Task: estimate the r²SCAN result for SrRh2O4 in Pmmn.
Answer: density 6.40 g cm⁻³, signed distance to the hull of all other phases (positive above) 54 meV atom⁻¹ and atomisation energy per atom 4.98 eV atom⁻¹

Q: What does vdW-DF-cx give for Sb₂OSe₂ in P2₁/m?
A: The density is 6.15 g cm⁻³ and the density of states at the Fermi energy is 0.02 per eV per atom.

Q: What does r2SCAN+rVV10 give for VO in Pmmn?
A: The ΔHf is -2.28 eV atom⁻¹.
As measured, VO (Fm-3m) has a formation enthalpy of -2.17 eV/atom (298 K).

Q: What does GGA-PBEsol give for BeSc₂B₂C in P6̄m2?
A: The intrinsic resistivity at 300 K is 10.5 uOhm cm.

Q: What does GGA-PBEsol give for cubic Laves phase Co₂Lu in Fd3̄m?
A: The PBEsol orientation-averaged coefficient of linear thermal expansion α at 300 K in the full quasiharmonic approximation is 11.9 ppm/K and the proportion of the expansion from γ > 0 modes offset by γ < 0 modes at 300 K in PBEsol is 0.0 %.

Q: What does HSE give for GaTlNa₂Te₄ in I4̄2m?
A: The calculated direct band gap is 0.66 eV.

Task: estimate the HSE result for ScTlS₂ in P6₃/mmc.
Answer: calculated direct band gap 2.83 eV

Q: What does r2SCAN with spin-orbit coupling give for stannite Cu2ZnSiTe4 in I-42m?
A: The r2SCAN k-linear spin-splitting coefficient at the VBM is 0.15 eV Å and the ΔE_valley (VBM, r2SCAN) is 0.000 meV.

Q: What does PET-MAD, in a cluster expansion on structures that the potential relaxed and DFT didn't give for BiLaLiSb in P4/nmm (pair: Bi Sb) (remark: or higher)?
A: The temperature at which the structure becomes fully disordered in a cluster expansion trained on machine-learning potential energies is 4000 K.

Task: estimate the r2SCAN+rVV10 result for Sc2Zr2OSe6 in C2/m.
Answer: magnetic moment 0.00 μB per atom

Q: What does r2SCAN+U give for NaLi2FeF6 in R3?
A: The density is 3.16 g cm⁻³ and the signed distance to the hull of all other phases (positive above) is 11 meV atom⁻¹.

Q: What does r²SCAN give for Pd₇ScSr₂P₃ in I4̄m2?
A: The mean interband contribution to Im ε between 800 and 2500 nm is 30.6, the mean absorption cross section per unit volume of a small sphere in water at wavelengths from 700 to 1350 nm is 6.5 μm² per μm³ and the mean absorption cross section per unit volume of a small sphere in water at wavelengths from 400 to 700 nm is 20.7 μm² per μm³.

Q: What does r²SCAN give for Be₃Pt₄ in P4/mmm?
A: The calculated band gap is 0.00 eV.

Q: What does r²SCAN give for Al₃AuPt₂Th₃ in P6̄2m?
A: The volume per atom is 21.8 Å³/atom.

Task: estimate the r²SCAN result for In₂CdBa₃ in P3̄m1.
Answer: density 5.42 g cm⁻³, signed distance to the hull of all other phases (positive above) 32 meV atom⁻¹, atomisation energy per atom 2.47 eV atom⁻¹ and density of states at the Fermi energy 0.69 per eV per atom

Task: estimate the r²SCAN result for TaTlNa₂Se₄ in Fmm2 (remark: without LO-TO splitting).
Answer: highest phonon wavenumber at q = 0 (without LO–TO splitting) 273 cm^-1

Task: estimate the r²SCAN result for InPt₅Si in P4/mmm.
Answer: volume per atom 15.9 Å³/atom

Q: What does r2SCAN+rVV10 give for PbAu₂C₄N₄ in I4/mmm?
A: The ΔHf is 0.33 eV atom⁻¹.

Q: What does r2SCAN+rVV10 give for Rb2CuTaSe4 in Fddd?
A: The ΔHf is -1.11 eV atom⁻¹.

Task: estimate the r²SCAN result for Sn₂AgLaO₆ in Pmn2₁.
Answer: calculated direct band gap 1.44 eV

Task: estimate the r2SCAN+rVV10, for the best-conducting or the mean polarisation result for RhMg₂BaH₈ in R3̄m.
Answer: ħω at interband Im ε = 1 (best-conducting or mean polarization) 0.55 eV and lowest plasmon energy (best-conducting or mean polarization) 1.70 eV

Q: What does r²SCAN give for ZrNa₂O₃ in C2/m?
A: The optical dielectric constant is 3.38.

Task: estimate the r²SCAN result for HgSc₃O in Pm3̄m.
Answer: intrinsic resistivity at 300 K 24.4 uOhm cm

Q: What does anisotropic Eliashberg theory in r2SCAN give for TlLi₇ in Fm3̄m?
A: The anisotropic Eliashberg Tc (r2SCAN) is 0.8 K.